Formula & Symmetry & System & Functional & Remark & Result \\
\hline
GeF4 adsorbed on bare Cu(111) & - & coverage 1.14 per nm², intact & rev-vdW-DF2 & at best metastable, as a reacted form is lower in r2SCAN+rVV10 & shortest bond from adsorbate Ge to surface Cu 2.35 Å \\
rearranged OH-terminated amorphous InGaZnO$_{4}$ after adsorption of 6.9 HF/nm² & - & periodic surface cell, 1.16 nm² in area & r2SCAN+rVV10 & a rebuilt layer, which a real surface needn't reach; from a provisional projection; one patch of a glass that a learned potential made & mean ICOHP of the intact back bonds to O before the modification (surface Ga bonded to 1 F of the added atoms) -6.19 eV; mean ICOHP of the intact back bonds to O after the modification (surface Ga bonded to 1 F of the added atoms) -5.93 eV \\
Ta substituting for one Cu atom at a depth of 3.5 Å in Al-terminated θ-CuAl$_{2}$(001) & - & - & rev-vdW-DF2 & this method missed its lab check on pure metals; a whole plane shifted sideways, so it may depend on the slab's size & substitution energy (Ta taken from solid Ta, Cu returned to solid Cu) 1.97 eV \\
LaMg$_{4}$Cu & P$\bar{6}$2m, No. 189 & structure optimized with r2SCAN & LAK + Boltzmann transport with a constant mean free path & the same calculation in r2SCAN missed its lab check; so anisotropic that a polycrystal's value can lie far from the mean & apparent carrier density from the size of the mean Hall coefficient at 295 K 1.83 ×10²² cm⁻³; Hall mobility at 295 K per nm of mean free path 1.81 cm²/(V s) \\
Al substituting for one Si atom at a depth of 2.1 Å in Sc-terminated ScSi(010) & - & axes c < a < b & rev-vdW-DF2 & run without spin, though it may be magnetic & height of Al above the clean surface's top atoms -2.06 Å; displacement of Al from the lattice site 0.02 Å; distance from Al to the nearest Si 2.51 Å; distance from Al to the nearest Sc 2.81 Å; Bader charge of Al -0.34 e; largest displacement of a host atom 0.06 Å \\
polar orthorhombic HfO$_{2}$ (space group 29) with cation-site Ba at 3.12% and compensating O vacancies on 1.56% of the O sublattice & - & (111) film, +3% biaxial strain, one Hf$_{31}$BaO$_{63}$ SQS & r2SCAN+rVV10 & - & volume per cation site 34.60 Å³; mean polar displacement of the anions from their fluorite sites 0.247 Å; mean in-plane stress (positive if tensile) 8.5 GPa \\
C$_{2}$H$_{4}$ on Al-terminated RuAl(100) & - & - & r2SCAN+rVV10//rev-vdW-DF2 & the same calculation in rev-vdW-DF2 missed its lab check & adsorption energy (negative if bound) -0.81 eV; formation energy (against CH4(g) and H2(g)) 1.80 eV \\
a-In–Ga–Zn–O with cation ratio In:Ga:Zn = 5:1:6 & - & O atom (bonded to 3 In; 3.49 Å from the defect) at an O vacancy holding two H (charge +2; as one H on metal and a hydroxyl; the missing O was bonded to 3 In; nearest metals In at 2.0 Å, In at 2.3 Å, In at 2.6 Å, In at 2.9 Å and In at 3.3 Å) & HSE06 on r2SCAN geometries & such values missed their lab check; a learned potential made the glass & quadrupole coupling C_Q of ¹⁷O 3.90 MHz \\
gas-phase reaction [BMe2(vinyl)]2 → 2 BMe2(vinyl) & - & - & PBE0-D3(BJ) & not checked against measurements; the dimer is a loose pair & dissociation enthalpy at 298 K 13.8 kJ/mol; reaction entropy at 298 K and 1 bar 158 J/(mol K) \\
Al$_{0.75}$Sc$_{0.25}$N in the flat-layer P6_3/mmc-type hexagonal structure (planarity imposed), 8.33% of cation sites occupied by B & - & epitaxial constraint: wurtzite-phase (0001), biaxial strain +1%, single quasirandom configuration, Al$_{32}$Sc$_{12}$B$_{4}$N$_{48}$ & r2SCAN+rVV10 & - & effective coordination number of Al 3.7; mean bond length of Al 1.889 Å; effective coordination number of B 2.9; mean bond length of B 1.523 Å; effective coordination number of Sc 4.4; mean bond length of Sc 2.077 Å \\
product complex of the gas-phase reaction Ti(N(CH3)2)4 + cyclo[NHSiH2NHSiH2] → Ti(cyclo[NSiH2NHSiH2])(N(CH3)2)3 + HN(CH3)2 & - & singlet; second reactant: a molecular model of a silazane ring of two Si; surface modeled: silicon nitride & PW6B95-D3(BJ)//ωB97X-D3(BJ) & not checked against measurements; a structure keeps a stray imaginary mode & enthalpy at 298 K relative to the separated reactants -75.7 kJ/mol \\
(101) surface of α-cristobalite SiO$_{2}$ bearing 2.4 trimethylsiloxy and 2.4 OH groups per square nanometer & - & O atom (in C5H2F6O2; bonded to H and C; donating an H bond to O) of reacted hexafluoroacetylacetone (enol) (turned into C6H5F6O2 (with CH3 from the slab, on Si)), coverage = 0.61/nm2 & r2SCAN ΔSCF on r2SCAN+rVV10 geometries & not checked against measurements; one of several forms of this termination; other products may be lower & core-level O 1s binding-energy shift (relative to O bonded to H and C in gaseous Hhfac) -2.14 eV; initial-state part of the O 1s shift (relative to O bonded to H and C in gaseous Hhfac) -1.61 eV; final-state (screening) part of the O 1s shift (relative to O bonded to H and C in gaseous Hhfac) -0.53 eV \\